According to DFT-r2SCAN, the Li-Ag-Zn compound Li3AgZn in P2_1/m has a ρ_calc of 4.11 g/cc, an E_compound − E_competing phases of 17 meV atom⁻¹, an E_coh of 1.96 eV per atom and a total DOS at the Fermi energy of 0.32 per eV per atom. According to r2SCAN+D4, rhombohedral diantimony triselenide has a ρ_calc of 5.83 g/cc and an E_compound − E_competing phases of 19 meV atom⁻¹. Measurements on Sb2Se3 (orthorhombic, Pnma) find a density of 5.81 g/cm³. At the DFT-r2SCAN level, terbium scandium germanide (TbScGe) in I4/mmm (remark: 4f levels left out) shows a calculated band gap of 0.00 eV. According to HSE06+D3, Hg3GeO2F6 in P-3m1 has a calculated direct gap Eg^dir of 3.59 eV, a calculated E_gap with SO coupling of 3.46 eV, a ρ_calc of 6.90 g/cc and an E_compound − E_competing phases of -75 meV atom⁻¹.